First-principles data

At the r2SCAN level, Mg in Al at 850 K shows a segregation free energy at grain boundaries (ΔF<sub>seg</sub>) of -0.316 eV, an E<sub>seg</sub> at the most stable site of -0.421 eV and a volume change per solute atom of 5.55 Å^3.

According to r²SCAN+rVV10 with HSE06 band edges, BaF<sub>2</sub>(110) [Fm-3m] deposited on PbS(100) [Fm-3m], lattice match 2 has a hole barrier from BaF<sub>2</sub> into PbS of -5.09 eV and an electron barrier from PbS into BaF<sub>2</sub> of 3.30 eV.